DFT results

formula	case	theory	remark	a_iso(²⁷Al) [MHz]	²⁷Al anisotropic hyperfine constant b (A∥ = a + 2b) [MHz]
aluminum nitride	pair made of a Be atom occupying an Al lattice site and a Ge atom occupying an Al lattice site, charge -1, spin 1/2, about Cs symmetry, nucleus: Al with 4 N at 1.89 to 1.90 Å, 5.19 Å from the atom with the most spin, mean of 2 alike	PBEsol on HSE06 geometries	this charge is never the stable one; rough, as it's sensitive to the k-mesh; the isotropic part lacks core polarization	24.7	0.34
theta-alumina	pair made of an O vacancy defect and a H interstitial, charge 0, spin 1/2, on the O site with 3 Al at a mean 1.79 Å, about Cs symmetry, nucleus: Al with 6 O at 1.85 to 2.00 Å, 3.25 Å from the atom with the most spin, mean of 2 alike	PBEsol on HSE06 geometries	this charge is never the stable one; the isotropic part lacks core polarization	21.4	1.20